monoclinic HfO2 (P21/c), vacancy of Hf next to a vacancy of O, charge -3, spin 1/2, on the O site with 3 Hf at a mean 2.08 Å, about C1 symmetry, nucleus: Hf with 7 O at 2.05 to 2.25 Å, 3.37 Å from the atom with the most spin by DD-PBE0 on HSE06 geometries (remark: hardly checked against measurements for such a metal; the orbital term is left out, and may be large; the isotropic part lacks core polarization) => Hf-177 isotropic HFCC 23.5 MHz, dipolar ¹⁷⁷Hf hyperfine coupling constant T (A∥ = a_iso + 2T) -0.52 MHz